crystal; space group; system; method; result
β-WB; -; -2.4% uniaxial strain along [010]; r2SCAN+rVV10; "DOS within ~0.2 eV of EF 0.357 states/eV per atom; average Fermi velocity 7.177 10⁵ m/s"
monoclinic AgSn; P21/m; -; PBEsol; "DOS within ~0.2 eV of EF 0.364 states/eV per atom; average Fermi velocity 9.589 10⁵ m/s"
LaNi2P2; I4/mmm; +1% biaxial strain in the (001) plane; LDA; "DOS within ~0.2 eV of EF 0.356 states/eV per atom; energy relative to the unstrained structure 2.298 meV atom⁻¹; direction-averaged in-plane stress σip (positive for tension) 2.522 GPa"
hexagonal TaRuC; P-62m; -; LAK; DOS within ~0.2 eV of EF 0.494 states/eV per atom
Ti2CAs; P63/mmc; -; HSE06; DOS within ~0.2 eV of EF 0.525 states/eV per atom
tetragonal Ba2MnZn2As2O2; I4/mmm; +0.5% biaxial strain in the (001) plane; TM; "DOS within ~0.2 eV of EF 0.117 states/eV per atom; spin polarization around the Fermi energy -20.69 %; maximum local spin moment 4.275 μ_B"
ScNb2Zn; P4/mmm; -; r2SCAN; "DOS within ~0.2 eV of EF 1.083 states/eV per atom; direction-averaged ωp 4.841 eV; in-plane Drude plasma frequency 5.300 eV; c-axis Drude plasma frequency 3.761 eV; orientationally averaged ρλ figure of merit 8.627 10⁻¹⁶ Ω m²; ρ0λ within the basal plane 7.260 10⁻¹⁶ Ω m²"
Sc3ZrCu2; P4/mmm; -; LDA (VWN); DOS within ~0.2 eV of EF 0.954 states/eV per atom
Sn2S3Te; Pm; on the lattice of W2S3Te; rVV10; DOS within ~0.2 eV of EF 0.416 states/eV per atom
HfZr3Hg2; P4mm; -; MS-B86bl; DOS within ~0.2 eV of EF 0.852 states/eV per atom
ThCr2Si2-type LaPd2As2; -; -; AM05; DOS within ~0.2 eV of EF 0.326 states/eV per atom
tetragonal BaMgAu2Sn; I-4m2; -; WC; DOS within ~0.2 eV of EF 0.526 states/eV per atom
Mg2LuAg; F-43m; on the lattice of Mg2LaAg; LDA; "DOS within ~0.2 eV of EF 0.742 states/eV per atom; average Fermi velocity 5.257 10⁵ m/s"
TaNi2Cu; I-4m2; -; r2SCAN; "DOS within ~0.2 eV of EF 0.923 states/eV per atom; average Fermi velocity 1.981 10⁵ m/s; direction-averaged ωp 3.902 eV; in-plane Drude plasma frequency 4.588 eV; orientationally averaged ρλ figure of merit 9.755 10⁻¹⁶ Ω m²; ρ0λ within the basal plane 7.225 10⁻¹⁶ Ω m²"
orthorhombic VW3CN3; Amm2; -; r2SCAN+SOC; DOS within ~0.2 eV of EF 0.397 states/eV per atom
tetragonal Ti2Ni2Cu2InAl; P-4m2; on the lattice of Ti2Pt2Cu2InAl; HSE06; DOS within ~0.2 eV of EF 0.391 states/eV per atom
YCoNiB2; I-4m2; -; r2SCAN; "DOS within ~0.2 eV of EF 0.425 states/eV per atom; direction-averaged ωp 4.495 eV; in-plane Drude plasma frequency 4.195 eV; c-axis Drude plasma frequency 5.042 eV; orientationally averaged ρλ figure of merit 12.50 10⁻¹⁶ Ω m²; ρ0λ within the basal plane 13.29 10⁻¹⁶ Ω m²"
tetragonal BaPtZn2Sn; I4mm; -; HSEsol; DOS within ~0.2 eV of EF 0.380 states/eV per atom
rutile MoO2; P42/mnm; -; r2SCAN; "DOS within ~0.2 eV of EF 0.208 states/eV per atom; spin polarization around the Fermi energy 100 %"
L12 YAl3; Pm-3m; -; LDA; "DOS within ~0.2 eV of EF 0.326 states/eV per atom; average Fermi velocity 7.685 10⁵ m/s"
Mn2RhGe; P4/mmm; -; MS-B86bl; "DOS within ~0.2 eV of EF 0.587 states/eV per atom; average Fermi velocity 3.404 10⁵ m/s; spin polarization around the Fermi energy -38.31 %; maximum local spin moment 3.511 μ_B"
hexagonal Y2O; P63mc; -; HSE06; DOS within ~0.2 eV of EF 0.682 states/eV per atom
EuIr2Ge2; I4/mmm; -; r2SCAN; "DOS within ~0.2 eV of EF 0.607 states/eV per atom; spin polarization around the Fermi energy 56.47 %; maximum local spin moment 6.808 μ_B"
orthorhombic TaPt; Pmma; +1% uniaxial strain along [001]; HSE06; "DOS within ~0.2 eV of EF 0.628 states/eV per atom; average Fermi velocity 4.702 10⁵ m/s; energy relative to the unstrained structure 1.828 meV atom⁻¹; uniaxial stress (tension positive) 3.623 GPa"